DFT results

r²SCAN+rVV10 run on hydroxylated α-Al2O3(0001) surface with 15.3 bridging OH groups per nm², Sn atom (in F3Sn; bonded to 3 F, and to 2 O of the surface) of reacted SnF4 (split into F3HOSn (with OH from the slab, on O) and F (on Al)), 0.73 nm⁻² coverage (remark: other products may be lower) finished: shortest bond length Sn-F = 1.92 Å, longest bond length Sn-F = 1.98 Å, shortest bond length Sn-O (to the surface) = 1.94 Å, longest bond length Sn-O (to the surface) = 2.07 Å, height above the adsorbate-free surface's top heavy atom = 2.2 Å